DFT results

At the r2SCAN + Kubo-Greenwood on PBEsol geometries level, randomly placed Ta atoms on Al sites in NiAl (space group Pm-3m) (11.8 per 100 lattice sites, or 24% of the Al sites, begun with parallel moments, atoms at rest, averaged over directions, two spin channels in parallel) (remark: spin mixing could raise it; this functional tends to overestimate metals' moments) shows a residual (zero-temperature) resistivity of 107 μΩ·cm and a specific residual resistivity of the defects ρ0/c of 9.1 μΩ cm per % of sites.